DFT results

Within r2SCAN meta-GGA, Hf₂GeSb in No. 160 is found to have a per-atom electron population of the occupied Sb(5s) states of 1.5, a Sb 5s-band center vs. E_F (occupied states) of -9.66 eV, a per-atom electron population of the occupied Sb(5p) states of 3.6 and a Sb 5p-band center vs. E_F (occupied states) of -2.91 eV.
Zr₃Ni₂Ge₄ in No. 12 was studied in r2SCAN meta-GGA, where its imaginary part of the interband dielectric function at 3 eV equals 15 and its imaginary part of the interband dielectric function at 5 eV equals 13.